{"formula": "low-density non-crystalline InGaZnO4 (mass density 4.75 g/cm³)", "case": "O atom (bonded to 1 In and 2 Zn; 3.89 Å from the defect) at an O vacancy (charge +2; the missing O was bonded to 1 In, 1 Ga and 1 Zn; nearest metals Zn at 2.0 Å, In at 2.3 Å, Ga at 2.9 Å, Zn at 3.2 Å and Ga at 3.3 Å)", "xc": "DFT (r2SCAN)", "remark": "such values missed their lab check; a learned potential made the glass; the sign means little, as η is near 1", "¹⁷O quadrupolar coupling constant C_Q [MHz]": 2.86, "EFG asymmetry parameter η": 0.94}
{"formula": "Σ3 (11-1)/(-1-15)[1-10] asymmetric tilt grain boundary in rock-salt TiN", "xc": "LAK + Landauer transport", "remark": "the same calculation in r2SCAN missed its lab check on pure metals' clean boundaries; a lower structure may exist", "specific resistance [fΩ m²]": 1.83, "average reflection probability R for electrons incident from the (11-1) grain [%]": 71.3, "average reflection probability R for electrons incident from the (-1-15) grain [%]": 67.9, "Landauer–Büttiker conductance per unit area [×10¹⁵ S/m²]": 0.3805}
{"formula": "an O vacancy with added N near the interface of amorphous Al2O3 on amorphous InGaZnO4", "case": "1.2 Å into the amorphous Al2O3 from interface 1", "xc": "HISS", "remark": "one site in one model; includes a wider rearrangement of the stack; not checked against measurements", "binding energy of N relative to a free N atom (positive if bound), charge state +1 before and after binding [eV]": 2.96, "binding energy of N relative to a free N atom (positive if bound), charge state 0 before and after binding [eV]": 4.97}
{"formula": "oxygen vacancy near the a-HfO2/a-InGa3Zn2O8 interface", "case": "2.5 Å into the amorphous InGa3Zn2O8 from interface 1, total charge +2, reaction: H in the O vacancy + H on a nearby anion → the vacancy + H2", "xc": "r2SCAN + transition-state theory with a kT/h prefactor", "remark": "one path at one site in one model; not checked against measurements", "base-10 logarithm of the zero-point-corrected forward rate in s⁻¹ at 125 °C": 8.0, "base-10 logarithm of the zero-point-corrected forward rate in s⁻¹ at 400 °C": 10.2}
{"formula": "encounter complex for gas-phase conversion of Ni(CH2CHCH2)2 and AlCl3 into Ni(CH2CHCH2)Cl and Al(CH2CHCH2)Cl2 by ligand exchange", "case": "multiplicity = 1", "xc": "ωB97X-D3(BJ)", "entropy relative to the separated reactants at 298 K and 1 bar [J/(mol K)]": -166.0, "nickel–aluminum interatomic distance for the additional bond joining the reactants [angstrom]": 2.56, "Ni-Al Mayer bond order (extra bond between the reactants)": 0.24, "Hirshfeld charge of the first reactant fragment [e]": 0.30}
{"formula": "bare monoclinic WO3(001)", "case": "ordered monolayer of the thiol C18H38S (R-SH → RS* + H*, R = octadecyl, H* on a surface anion), 1.84 molecules per nm², 1 per cell", "xc": "r2SCAN+rVV10 on rev-vdW-DF2 geometries", "remark": "this kind of calculation missed its lab check; such changes were mostly too negative; protons moved, so the layer isn't quite the equation's product", "WF shift vs. uncoated substrate (flat-band vacuum-level step) [eV]": -1.21}
{"formula": "[Cu(C3H4N2)(OH)] dissolved in water", "case": "linear, singlet, ligand bound by 1 ring N, protonated at ring N; ligand, in any protonation state: imidazole", "xc": "B3LYP-D4/C-PCM with 12 explicit outer waters", "mean copper–ring nitrogen bond length [angstrom]": 1.882, "mean Cu–O(hydroxo) distance [angstrom]": 1.848, "number of hydrogen bonds donated to outer-sphere water molecules": 2, "count of accepted hydrogen bonds from outer-sphere water": 2}
{"formula": "zinc-blende gallium arsenide", "sg": "F-43m", "case": "As-on-Ga antisite defect (As_Ga), charge +1, spin 1/2, about Td symmetry, nucleus: Ga with 4 As at 2.45 to 2.46 Å, 6.18 Å from the atom with the most spin, mean of 12 alike", "xc": "PBEsol on HSE06 geometries", "atomic spin population (Voronoi partitioning) [electrons]": 0.000}
{"formula": "low-density amorphous SiO2", "case": "one CH4 molecule, at the bottleneck of one simulation cell, within a ring of 10 Si and 10 O, centered 2.79 Å from the nearest atom of the unperturbed glass, shortest contact H···O 2.42 Å", "xc": "rev-vdW-DF2 on r2SCAN+rVV10 geometries", "remark": "not checked against measurements; the glass is a bond-switching model", "E_a for permeation (highest transition state on the easiest route through the glass vs. the free gas) [eV]": 0.03, "migration barrier from the lowest-energy site to the highest saddle point on the most favorable path through the glass [eV]": 0.32}
{"formula": "wurtzite-type Al0.83Sc0.17N with lanthanum substituted on 16.7% of the cation sites", "case": "zero pressure, one Al32Sc8La8N48 SQS", "xc": "DFT (r2SCAN)", "static dielectric constant perpendicular to c at fixed strain": 12.47, "ε_33^S (static)": 14.98}
{"formula": "an isolated pair of neutral Na and Te atoms", "case": "lowest electronic state found, relative to the separate atoms", "xc": "scalar-relativistic Hartree-Fock", "remark": "not checked against measurements", "E_int at R = 2.2 Å [eV]": 0.419, "E_int at R = 2.4 Å [eV]": -0.629}
{"formula": "4H-SiC", "sg": "P63mc", "case": "O on C's site next to S on C's site, 4H polytype, charge +2, C1 symmetry, local vibrational mode: the only one, in a phonon gap", "xc": "HSE06 at r2SCAN's lattice", "remark": "its lab check passed, but had no case like this", "vibrational frequency in the harmonic approximation [cm-1]": 661}